First-principles data

mTASK gives hexagonal BaCdOS [P63mc] (remark: doubtful) a m_h* (harmonic average over directions) of 3.499 mₑ. PBEsol predicts that CsAlS2 [C2/c] has a m_h* (harmonic average over directions) of 1.826 mₑ, a shear modulus (VRH average) of 8.49 GPa, an E_Hill of 21.77 GPa, an isotropic Poisson ratio (VRH) of 0.283 and a polycrystalline longitudinal sound velocity of 3.009 km s⁻¹.